First-principles data

When a (11-20)-oriented Pt₂AgCu₄ surface in R3m (4.0 Å thick film) is calculated with DFT-HSE06, the work function is 4.67 eV.

When a (10-10)-oriented SrAu₂Ga surface in P6₃/mmc (11.7 Å thick film) is calculated with DFT-r2SCAN, the work function is 3.37 eV.

We ran MS1 on a (1 0 0) slab of dinickel silicide (Ni₂Si) in P4/nmm (5.1 Å thick film) and found that its work function is 4.66 eV. When Ni2Si (Pnma) is measured, the work function is 4.94 eV.

We ran GAM on a (1 0 1)-oriented Sc₄Co surface in I4/m (5.9 Å thick film) and found that its work function is 3.28 eV.